Calculated properties

gaseous In(NHMe)3, name: tris(methylamido)indium by r2SCAN-D4//ωB97X-D3(BJ) (remark: not checked against measurements) → vertical IP 7.30 eV, ionization energy (adiabatic) 7.25 eV, EA (adiabatic) 0.76 eV, vertical photodetachment energy of the anion 1.19 eV
gaseous SiMe2(OH), name: hydroxodimethylsilicon by r2SCAN-D4//ωB97X-D3(BJ) (remark: not checked against measurements) → vertical IP 7.42 eV, ionization energy (adiabatic) 6.26 eV, VEA 0.15 eV, EA (adiabatic) 0.74 eV, vertical photodetachment energy of the anion 1.30 eV